Calculated properties

Ga1 Si1 Te1 in R-3m | rev-vdW-DF2 | net magnetic moment μ: 0.00 μB per atom
MoTeSe in P-3m1 | r²SCAN+D4 | lattice thermal conductivity along the a axis at 300 K from the Boltzmann transport equation with r2SCAN: 31.88 W m⁻¹ K⁻¹ | lattice thermal conductivity along the b axis at 300 K (BTE, r2SCAN): 31.88 W m⁻¹ K⁻¹ | κL along c at 300 K (r2SCAN-BTE): 1.48 W m⁻¹ K⁻¹ | four-phonon scattering fraction for heat-carrying modes at 300 K from the Boltzmann transport equation with r2SCAN: 2.0 % | Λ at κ_cum/κL = 0.5 (r2SCAN phonon BTE, 300 K): 111.1 nm | κL (avg., isotopically pure, 300 K, r2SCAN-BTE): 23.36 W m⁻¹ K⁻¹
C1 Ga1 V2 in P63/mmc | r²SCAN | product λ⟨ω²⟩ of EPC constant and mean square phonon frequency in r2SCAN, with any SOC correction: 541 meV² | Allen–Dynes logarithmic average frequency: 31.2 meV
ThCr2Si2-type SrRh2As2 | r²SCAN | mean atomic volume: 19.9 A^3/atom
Ag1 K1 Te3 Zr1 in P21/m | strained cells' stresses (r²SCAN+rVV10) | longitudinal elastic stiffness given to AMSET: 50 GPa
tetragonal Fe3B in I-4 | r²SCAN+DMFT at 600 K with a fixed double counting, paramagnetic, from the conductivity under 0.5 eV | DMFT plasma energy from the partial conductivity sum rule with a cutoff of 0.5 eV: 4.99 eV
orthorhombic YAlO3, temperature: 300 | Boltzmann equation in the hybrid HSE06 | average lattice thermal conductivity at 300 K from the Boltzmann transport equation (HSE06): 10.97 W m⁻¹ K⁻¹ | smallest eigenvalue of κ_lat (HSE06, phonon BTE, T = 300 K): 9.55 W m⁻¹ K⁻¹ | κL anisotropy (max/min) at 300 K from the HSE06 phonon BTE: 1.25 | mode-averaged relative phonon linewidth ⟨Γ/ω⟩ (HSE06 + BTE, 300 K): 1.58 % | coherence fraction κC/κL at 300 K (HSE06, BTE): 5.54 %; vs experiment: thermal conductivity 11 W/(m K) (orthorhombic, single crystal, 300 K, undoped)
Sc2MgZn3 in P-3m1 | r²SCAN | mean atomic volume: 17.9 A^3/atom
half-Heusler NdPdBi | r²SCAN+rVV10 (remark: 4f moments left out) | net magnetic moment μ: 0.00 μB per atom
Na1 Se2 Y1 in R-3m | DD-r²SCANH with spin-orbit coupling | minimum direct energy gap less the fundamental gap with the dielectric-dependent hybrid DD-r²SCANH: 1.08 eV
Au2 Pd5 Sn1 in I4/mmm | Meep, on r²SCAN+rVV10 | dense-line contrast of the mask: 96.7 % | reticle-induced offset in best focus between two pitches: 7.5 nm
γ-Sr3WO6 | HSE | mean atomic volume: 14.3 A^3/atom
Fe5 Zn4 in I4/mmm | r²SCAN+DMFT at 600 K with a fixed double counting, paramagnetic, with an assumed rate for phonons | DMFT resistivity at 600 K: 129 μΩ·cm | S(600 K) from paramagnetic DMFT: -5 μV K⁻¹
BaBi2O6 in P-31m | r²SCAN | theoretical Eg^dir: 1.98 eV; vs experiment: optical gap 1.93 eV (diffuse reflectance)
InSiS3 in R-3 | r²SCAN+rVV10 | density ρ: 3.65 g cm⁻³ | formation energy ΔEcp relative to the most competing phases: -4 meV atom⁻¹ | E_coh per atom: 4.08 eV/atom
In1 Ni5 Sc12 in Immm | r²SCAN | mean atomic volume: 19.7 A^3/atom